Task: estimate the SG4 result for Li1 Se2 Tl1 Zn1 (110) (space group C2/m, No. 12) (11.6 Å film).
Answer: ionization potential (IP) 5.08 eV

Q: What does DFT-r2SCAN give for Pd_{Ge} in Cr3 Ge1 (space group Pm-3n, No. 223) (12.5% Pd)?
A: The a is 4.556 angstrom, the average bond length at the dopant site (12 nearest neighbors) is 2.577 angstrom and the volume change per atom is 0.636 %.